| Formula | Symmetry | Functional | Result |
|---|---|---|---|
| potassium lithium oxide KLiO | P4/nmm | hybrid DFT (HSE06) | theoretical least direct gap 4.52 eV; density 2.60 g/cm³ |
| Cd7Zn24GeSiTe31 | R3m | DFT (r2SCAN) | theoretical band gap 0.96 eV |